First-principles data

## Ti solute at the Σ9 (114)[1-10] STGB in bcc W, solute coverage 1.17 atoms/nm²
DFT-PBEsol results
remark: the same calculation in r2SCAN missed its lab check
strongest-binding-site segregation energy, relative to the most stable site in bulk W (negative if bound): -0.37 eV